Simulation summary

r²SCAN predicts that Al2 As2 Ga1 Sb1 (space group I-4m2) (+2.25% [100] uniaxial strain) has a lowest optical phonon at the zone centre (negative if imaginary) of 69.15 cm⁻¹, a mean lattice thermal conductivity at 300 K of 34.25 W/(m K), a lattice thermal conductivity across the c axis at 300 K of 37.89 W/(m K) and a mean lattice thermal conductivity at 300 K with a single isotope of each element of 34.97 W/(m K).

LDA predicts that Au1 In2 Pd1 (space group P-3m1) ((0001) in-plane biaxial strain of -3%) has a lowest optical phonon at the zone centre (negative if imaginary) of 108.3 cm⁻¹.

r²SCAN gives LiO8 (space group Cm) (+3% shear strain between [010] and [100]) a lowest optical phonon at the zone centre (negative if imaginary) of 35.48 cm⁻¹.

PBEsol predicts that Si4 Ta1 Zr3 (space group Pm) has a lowest optical phonon at the zone centre (negative if imaginary) of 122.5 cm⁻¹, an electron-phonon coupling constant λ of 0.356 and an electrons' mean free path at 300 K of 6.947 nm.

PBEsol gives SrAuP (space group P-6m2) a lowest optical phonon at the zone centre (negative if imaginary) of 94.98 cm⁻¹.

r²SCAN predicts that Al1 O4 V1 (space group Cmcm) has a lowest optical phonon at the zone centre (negative if imaginary) of 189.7 cm⁻¹, a mean lattice thermal conductivity at 300 K of 22.56 W/(m K) and a mean lattice thermal conductivity at 300 K with a single isotope of each element of 22.60 W/(m K).

MACE-MPA-0 (machine-learned potential) gives Ga1 N1 Zr2 (space group R3m) a lowest optical phonon at the zone centre (negative if imaginary) of 100.8 cm⁻¹.

r²SCAN predicts that Al6 As5 Ga1 P2 (space group R3m) has a lowest optical phonon at the zone centre (negative if imaginary) of 41.99 cm⁻¹.